Simulation summary

r2SCAN+SOC run on (10-10)-oriented VMoSi surface [P-62m], d_slab = 23.0 Å finished: density of states within about 0.2 eV of the Fermi level = 0.560 states/eV per atom
vdW-DF3-opt1 run on CaRhSb2 [P4/nmm] (remark: doubtful) finished: density of states within about 0.2 eV of the Fermi level = 0.717 states/eV per atom
PBEsol run on MgLaPt4Al2 [R-3m] finished: density of states within about 0.2 eV of the Fermi level = 0.379 states/eV per atom, shear modulus (Hill average) = 45.72 GPa, Young's modulus (Hill average) = 123.1 GPa, elastic constant C11 = 215.6 GPa, elastic constant C12 = 126.9 GPa, elastic constant C13 = 88.55 GPa
LDA run on KFeAs [P4/nmm] finished: density of states within about 0.2 eV of the Fermi level = 0.837 states/eV per atom, largest spin moment on one atom = 0.000 μB
r2SCAN run on (110)-oriented WPd4Au surface [Pmmm], d_slab = 9.1 Å finished: density of states within about 0.2 eV of the Fermi level = 0.551 states/eV per atom
r2SCAN run on (110)-oriented MgHf2Zr surface [P4mm], d_slab = 10.9 Å finished: density of states within about 0.2 eV of the Fermi level = 1.099 states/eV per atom
r2SCAN run on CePtSi [I41md] finished: density of states within about 0.2 eV of the Fermi level = 1.551 states/eV per atom
HISS run on (010)-oriented AgCu5 surface [Amm2], d_slab = 6.6 Å finished: density of states within about 0.2 eV of the Fermi level = 0.199 states/eV per atom